DFT results

At the HISS+SOC level, AlIn2GaPSb3 (Pm) shows a ΔH_mix relative to In3GaPSb3 (Amm2) and Al3GaPSb3 (Amm2) of 16.80 meV atom⁻¹.